r²SCAN + SOC + Boltzmann transport predicts that hexagonal rhenium diboride (remark: the same calculation in r2SCAN missed its lab check) has an a-axis phonon-limited resistivity at 673 K of 35.5 micro-ohm cm, a phonon-limited electrical resistivity along c at 673 K of 8.93 micro-ohm cm and an average electrical resistivity over crystal directions at 673 K, phonon scattering only of 17.8 micro-ohm cm.